First-principles data

Formula, Symmetry, Case, Theory, Remark, Result
nitrogen substituting for oxygen in amorphous InGaZnO4 generated with a cooling rate of 270 K/ps, -, "charge +1, as N bonded to an O, with O bonded to Ga at 2.08 Å, In at 2.23 Å, Ga at 2.32 Å, and N bonded to Ga at 1.86 Å, Zn at 2.08 Å, In at 2.17 Å", r2SCAN meta-GGA, a learned potential made the glass, "O-N bond length 1.544 Å; highest harmonic wavenumber of the defect's atoms, with the host held 769 cm-1; Bader charge of that O -0.92 e; Bader charge of that N -0.90 e"
the aqueous cleavage of the In-As bond of In(OH)2(H2O)-AsH2 (a cluster model of InAs) by HF2⁻, -, "3 further explicit waters, etchant at 1 mol/L, a path on which the metal first binds the new group", ωB97M-V/SMD//B3LYP-D4, "this method missed its lab check; the metal has fewer neighbors than in many solids, so may react far more easily than its film; the metal may hold too few waters; ωB97M-V's barriers on metals are below measured ones", gas-phase electronic part of the Gibbs energy barrier at 25 °C 148.3 kJ/mol; continuum solvation part of the Gibbs energy barrier at 25 °C -41.4 kJ/mol; zero-point part of the Gibbs energy barrier at 25 °C -13.3 kJ/mol; thermal enthalpy part of the Gibbs energy barrier at 25 °C -2.5 kJ/mol; entropic (-TΔS) part of the Gibbs energy barrier at 25 °C 6.9 kJ/mol
a-Si3N4 with 4.3 NH2 sites and 4.3 NH sites per nm² of surface, -, "Sn atom (bonded to 4 N, and to N of the surface) of intact adsorbed Sn(NMe2)4, adsorbate coverage of 0.86 per nm²", r2SCAN on r2SCAN+rVV10 geometries, "one small patch, and a learned potential made the glass; the surface is metastable, as it has a lower form; partly dissociated, with a bond stretched by over 18%; a bond of the surface opens; less sure, as electrons probably drifted into a level that the hole pulls down", "Bader charge of Sn (with the core hole, counting its charge) 2.26 e; adsorbate's gain of Bader electrons with the core hole (which overstates the charge transfer) 0.22"
Ru, P63/mmc, "randomly distributed H interstitials, 3.1 for every 100 atomic sites of the perfect crystal", r2SCAN on PBEsol geometries, -, rough share of the projected density of states at the Fermi level (on Ru) 100 %; rough share of the projected density of states at the Fermi level (on H) 0.0 %
"dangling bond on an N atom bonded to three Ga, near the Al2O3–Al0.25Ga0.75N(0001) interface", -, "1.0 Å into the Al0.25Ga0.75N from interface 2, the N face, (000-1), of Al0.25Ga0.75N against Al2O3, total charge 0, reaction: N• + H2 → N-H + H", RPBE, "one path at one site in one model; the start was held apart, and is no minimum; not checked against measurements", energy of the initial state relative to the neutral dangling bond alone and H2 in the gas 0.97 eV
Ni(CH3C(O)CHC(CH2)O)(acac) adsorbed on Si-terminated NiSi2(111), -, acac: acetylacetonate, r2SCAN+rVV10//rev-vdW-DF2, "the same calculation in rev-vdW-DF2 missed its lab check; some starts fell apart, so it may be short-lived", "formation energy (against Ni(s), CH4(g), H2O(g) and H2(g)) 9.62 eV"
dissociation of ClCN into CN and Cl in the gas phase, -, parent molecule: cyanogen chloride, CCSD(T)//ωB97X-D3(BJ), not checked against measurements, bond dissociation energy at 0 K 4.30 eV
gaseous 2-C5F8, -, name: octafluoro-2-pentyne, ωB97M-V//ωB97X-D3(BJ), -, vertical ionization energy 12.33 eV; adiabatic ionization energy 11.67 eV; adiabatic electron affinity 1.05 eV
orthorhombic Hf0.5Zr0.5O2 between TiN(111) electrodes, -, Ti atom (bonded to 4 N at 2.07 to 2.13 Å and 1 O at 2.19 Å; bonded to the added N; in the electrode's outer plane that the polarization points away from) at N on O's site (1.4 Å outside the electrode's outer plane that the polarization points away from) in a stack, LAK ΔSCF on r2SCAN geometries, atoms' shifts narrowly missed their lab check; one small model of the interface; the stack's own moments are left out, core-level Ti 2p binding-energy shift (relative to the same atom without the defect) 0.01 eV
gaseous Hf(CF3)Cl3⁻, -, "doublet, anion of: trichloro(trifluoromethyl)hafnium", ωB97X-D3(BJ), -, Hirshfeld charge on the Hf atom 0.38 e; Hirshfeld charge on the trifluoromethyl ligand -0.45 e; Hirshfeld charge on each Cl atom -0.32 e; Hirshfeld spin population on the Hf atom 0.84; Hirshfeld spin population on the trifluoromethyl ligand 0.06; Hirshfeld spin population on each Cl atom 0.04
rutile SnO2, P42/mnm, "N on O's site next to a vacancy of O, charge +2, spin 1/2, about C2v symmetry, nucleus: Sn with 5 O at 2.03 to 2.06 Å and 1 N at 2.25 Å, 2.25 Å from the atom with the most spin", PBEsol on HSE06 geometries, the isotropic part lacks core polarization, isotropic ¹¹⁹Sn hyperfine coupling a 148 MHz; axial ¹¹⁹Sn hyperfine coupling b (A∥ = a + 2b) 4.78 MHz
"In-Ga-Zn oxide (amorphous, 4:1:1 metal atomic ratio)", -, "O atom (bonded to 4 In; 2.89 Å from the defect) at an O vacancy holding two H (charge 0; as two H on metals; the missing O was bonded to 3 In and 1 Zn; nearest metals In at 2.1 Å, In at 2.1 Å, In at 2.1 Å, In at 3.3 Å and In at 3.8 Å)", LAK on r2SCAN geometries, such values missed their lab check; a learned potential made the glass; includes a lasting rearrangement of the glass, quadrupole coupling C_Q of ¹⁷O 1.76 MHz